At the r2SCAN level, Pd8Sb2Se (C2/m, #12) shows a ρλ product along the least favorable axis of 36.9 ×10⁻¹⁶ Ω m².
According to r2SCAN+rVV10, half-Heusler ThRhSb has an average volume per atom of 25 Å3/atom.
According to r2SCAN+rVV10, La2Ge2Te (R-3m, #166) has a plasma frequency of 3.33 eV, an rms Fermi velocity ⟨v_F²⟩^(1/2) of 5.36 ×10⁵ m/s, an electrical resistivity times electron MFP of 26.6 ×10⁻¹⁶ Ω m², a smallest principal plasma frequency of 1.55 eV, a maximum plasma energy ħω_p of 3.93 eV and an electrical resistivity times electron mean free path (ρ·λ) for transport along the best axis of 19.9 ×10⁻¹⁶ Ω m².
At the HSE06 level, Ag2CdSiTe4 (I-42m, #121) shows a calculated band gap Eg of 1.1 eV.
According to r2SCAN, Pd5Se (Cmmm) has an average volume per atom of 15 Å3/atom.
At the HSE06 level, Cs4ThMo4O16 (P2/c, #13) shows a calculated band gap Eg of 5.2 eV.
At the r2SCAN level, Sc6CoIn2 (P-62m, #189) shows a density of 4.65 g/cm³.
At the r2SCAN level, Mg5Zn (Cm, #8) shows an ε2 at 3 eV excluding the intraband (Drude) term of 2.8 and an ε2 at 5 eV excluding the intraband (Drude) term of 0.54.